Calculated properties

Crystal  Space group  Method  Result
AuPt2Mg8  C2/m  r2SCAN  mean Bader charge (Mg) 1.48 e; mean Bader charge (Pt) -4.16 e; mean Bader charge (Au) -3.54 e
Ag4ZrMg3  P4/mmm  r2SCAN  mean Bader charge (Mg) 1.55 e; mean Bader charge (Zr) 1.29 e; mean Bader charge (Ag) -1.48 e
Ga2Sr3As4  C2/c  r2SCAN+rVV10  mean Bader charge (Sr) 1.43 e; mean Bader charge (Ga) 0.65 e; mean Bader charge (As) -1.40 e
Ba2P7I  P21/m  r2SCAN+rVV10  mean Bader charge (Ba) 1.46 e; mean Bader charge (P) -0.31 e; mean Bader charge (I) -0.72 e
Co2NbTi  P4/mmm  r2SCAN  mean Bader charge (Ti) 1.32 e; mean Bader charge (Nb) 0.79 e; mean Bader charge (Co) -1.05 e
Sc2Pt2CuZn  Ibam  r2SCAN  mean Bader charge (Sc) 1.68 e; mean Bader charge (Pt) -1.78 e; mean Bader charge (Cu) -0.02 e; mean Bader charge (Zn) 0.23 e
CsAgF3  I4/mcm  r2SCAN  mean Bader charge (Cs) 0.92 e; mean Bader charge (Ag) 1.22 e; mean Bader charge (F) -0.72 e
Zn3AuRh2  P4/mmm  r2SCAN  mean Bader charge (Rh) -0.50 e; mean Bader charge (Au) -0.55 e; mean Bader charge (Zn) 0.51 e
CdMgCaCl6  P-31c  r2SCAN+rVV10  mean Bader charge (Ca) 1.62 e; mean Bader charge (Mg) 1.74 e; mean Bader charge (Cd) 1.24 e; mean Bader charge (Cl) -0.77 e
Ag2TeSe2S  Cc  r2SCAN+rVV10  mean Bader charge (Ag) 0.40 e; mean Bader charge (Te) 0.93 e; mean Bader charge (Se) -0.52 e; mean Bader charge (S) -0.69 e
SnScCo2O6  R3  r2SCAN+U  mean Bader charge (Co) 1.46 e; mean Bader charge (Sc) 2.12 e; mean Bader charge (Sn) 2.56 e; mean Bader charge (O) -1.27 e
Sc3PdGa5  P-62m  r2SCAN  mean Bader charge (Sc) 1.52 e; mean Bader charge (Pd) -1.28 e; mean Bader charge (Ga) -0.65 e
Al3Zr3Sc2  Pm  r2SCAN  mean Bader charge (Sc) 1.29 e; mean Bader charge (Zr) 0.48 e; mean Bader charge (Al) -1.34 e
Mg2ScLa3  Cmmm  r2SCAN  mean Bader charge (La) 0.51 e; mean Bader charge (Sc) -0.45 e; mean Bader charge (Mg) -0.54 e
potassium barium phosphate  Pnma  r2SCAN  mean Bader charge (K) 0.87 e; mean Bader charge (Ba) 1.66 e; mean Bader charge (P) 3.84 e; mean Bader charge (O) -1.59 e
C14H13CuN5O2  P-1  r2SCAN+rVV10  mean Bader charge (Cu) 1.10 e; mean Bader charge (C) 0.26 e; mean Bader charge (O) -1.17 e; mean Bader charge (N) -0.66 e; mean Bader charge (H) 0.07 e
CuPd2Ta  Pmmn  r2SCAN  mean Bader charge (Ta) 1.52 e; mean Bader charge (Pd) -0.69 e; mean Bader charge (Cu) -0.14 e
FeMg2O3  Cm  r2SCAN+U  mean Bader charge (Mg) 1.75 e; mean Bader charge (Fe) 1.40 e; mean Bader charge (O) -1.63 e
In2S3  Cm  r2SCAN+rVV10  mean Bader charge (In) 1.39 e; mean Bader charge (S) -0.93 e
MnRbAs2O7  P-1  r2SCAN+U  mean Bader charge (Rb) 0.90 e; mean Bader charge (Mn) 1.95 e; mean Bader charge (As) 2.81 e; mean Bader charge (O) -1.21 e
TlK2Rb3F6  C2/m  r2SCAN  mean Bader charge (Rb) 0.88 e; mean Bader charge (K) 0.88 e; mean Bader charge (Tl) 0.82 e; mean Bader charge (F) -0.87 e
Ac3YTl4S8  R-3m  r2SCAN+rVV10  mean Bader charge (Tl) 0.59 e; mean Bader charge (Y) 2.04 e; mean Bader charge (Ac) 2.05 e; mean Bader charge (S) -1.32 e
ULiKS3  Cmcm  r2SCAN  mean Bader charge (K) 0.85 e; mean Bader charge (Li) 0.87 e; mean Bader charge (U) 2.12 e; mean Bader charge (S) -1.28 e
K2ZrN6H12  R-3c  r2SCAN  mean Bader charge (K) 0.85 e; mean Bader charge (Zr) 2.61 e; mean Bader charge (N) -1.38 e; mean Bader charge (H) 0.33 e
magnesium chromate  Cmcm  r2SCAN  mean Bader charge (Mg) 1.78 e; mean Bader charge (Cr) 2.22 e; mean Bader charge (O) -1.00 e
Hf2SbSe6  C2/m  r2SCAN+rVV10  mean Bader charge (Hf) 2.08 e; mean Bader charge (Sb) 1.15 e; mean Bader charge (Se) -0.88 e
SnPd6Ba2Si  C2/m  r2SCAN  mean Bader charge (Ba) 1.34 e; mean Bader charge (Pd) -0.60 e; mean Bader charge (Sn) 0.23 e; mean Bader charge (Si) 0.69 e
AuFr2Br7  I4/mmm  r2SCAN+rVV10  mean Bader charge (Fr) 0.88 e; mean Bader charge (Au) 0.50 e; mean Bader charge (Br) -0.32 e
ZrAt2Br  Cmcm  r2SCAN+rVV10  mean Bader charge (Zr) 1.65 e; mean Bader charge (At) -0.50 e; mean Bader charge (Br) -0.66 e
Cs6AlAs3  P21/m  r2SCAN+rVV10  mean Bader charge (Cs) 0.67 e; mean Bader charge (Al) 1.72 e; mean Bader charge (As) -1.90 e
SnZnTi  Cmmm  r2SCAN  mean Bader charge (Ti) 1.09 e; mean Bader charge (Zn) -0.34 e; mean Bader charge (Sn) -0.75 e
AgPt6Nb  P4/mmm  r2SCAN  mean Bader charge (Nb) 1.77 e; mean Bader charge (Pt) -0.34 e; mean Bader charge (Ag) 0.28 e